According to r2SCAN+U, K₄MnMo₃O₁₂ (P1) has a largest atomic moment of 4.15 μB, a magnetisation of 0.00 T and a lead of parallel spins over the best other order of -2 meV per magnetic atom.

According to r2SCAN+U, FeTaV₂O₈ (Cmmm) has a largest atomic moment of 3.98 μB, a magnetisation of 0.00 T and a lead of parallel spins over the best other order of -34 meV per magnetic atom.

At the r2SCAN+rVV10 level, NiMn2VO6 (P1) shows a largest atomic moment of 3.73 μB and a lead of parallel spins over the best other order of -51 meV per magnetic atom.

According to r2SCAN+U, V₇O₈ (P1̄) has a largest atomic moment of 2.13 μB, a magnetisation of 0.00 T and a lead of parallel spins over the best other order of -220.7 meV per magnetic atom.

According to r2SCAN meta-GGA, BaUO3 (Pm-3m) has a largest atomic moment of 1.62 μB, a magnetisation of 0.26 T and a lead of parallel spins over the best other order of 7 meV per magnetic atom.

According to r2SCAN+rVV10, CoMnS₂ (P3m1) has a largest atomic moment of 4.02 μB, a magnetisation of 0.00 T and a lead of parallel spins over the best other order of -217 meV per magnetic atom.

At the r2SCAN+U level, BaPbV₂O₆ (Pmm2) shows a largest atomic moment of 0.71 μB, a magnetisation of 0.00 T and a lead of parallel spins over the best other order of -32.7 meV per magnetic atom.

According to r2SCAN+U+rVV10, Rb₂MnPdBr₆ (P4/mbm) has a largest atomic moment of 4.49 μB, a magnetisation of 0.00 T and a lead of parallel spins over the best other order of -53 meV per magnetic atom.

According to r2SCAN meta-GGA, Yb₂SnF₆ (R3̄m) has a largest atomic moment of 0.54 μB, a magnetisation of 0.00 T and a size of the spin polarisation at Fermi level of 0.0 %.

According to DFT (PBE), NaMn2F6 (P-1) has a largest atomic moment of 3.54 μB, a magnetisation of 0.00 T and a lead of parallel spins over the best other order of -13 meV per magnetic atom.

According to r2SCAN+U+rVV10, Fe₂OCl₄ (Cmc2₁) has a largest atomic moment of 3.58 μB, a magnetisation of 0.00 T and a lead of parallel spins over the best other order of -192 meV per magnetic atom.

According to r2SCAN meta-GGA, CsAgPd₂F₆ (Pmn2₁) has a largest atomic moment of 1.26 μB, a magnetisation of 0.00 T and a lead of parallel spins over the best other order of -235 meV per magnetic atom.

At the r2SCAN+U level, Ni2Fe2O5 (C2/m) shows a largest atomic moment of 3.92 μB, a magnetisation of 0.00 T and a lead of parallel spins over the best other order of -164 meV per magnetic atom.

According to r2SCAN meta-GGA, FeCrF₆ (R3̄) has a largest atomic moment of 4.01 μB, a magnetisation of 0.24 T and a lead of parallel spins over the best other order of -61.2 meV per magnetic atom.

At the r2SCAN+U level, LiFePdF6 (P312) shows a largest atomic moment of 4.09 μB, a magnetisation of 0.00 T and a lead of parallel spins over the best other order of -2 meV per magnetic atom.

According to r2SCAN+rVV10, La₂Ru₂I (P6̄m2) (remark: the magnetic order is undecided) has a largest atomic moment of 0.66 μB, a magnetisation of 0.11 T, a size of the spin polarisation at Fermi level of 14 % and a lead of parallel spins over the best other order of 1 meV per magnetic atom.